* hydrogen-terminated Si$_{0.5}$Ge$_{0.5}$ (100)-(2×1) with singly capped dimer atoms, modified by adding 4.9 × 10¹⁴ cm⁻² of HF, recoil ejection of GeH2SiF3 from the surface, recoil: 4.507 eV to whole GeH$_2$SiF$_3$, direction: outward normal, surface attachment: 1 Ge-Si bond, depth of group's Ge below highest atom: 1.66 Å, cell: 1.22 nm², temperature: 0 K, one trajectory: r2SCAN molecular dynamics (remark: may be off, as the trajectory didn't conserve energy well) F$_{restoring}$ on GeH$_2$SiF$_3$ at t = 625.3 fs -0.44 eV/Å, F$_{restoring}$ on GeH$_2$SiF$_3$ at t = 712.3 fs -0.03 eV/Å, F$_{restoring}$ on GeH$_2$SiF$_3$ at t = 790.3 fs 0.02 eV/Å